First-principles data

A hafnium vacancy defect in m-hafnium(IV) oxide (net spin 1 μB at charge -1 and 0 μB at charge -2, in a metastable form at charge -2) was studied in HISS (remark: one charge is never the lowest (negative U); one vibration describes it poorly; the host also self-traps holes; such values missed their lab check), where its emission FWHM at 0 K for hole capture in charge state -2 equals 0.53 eV.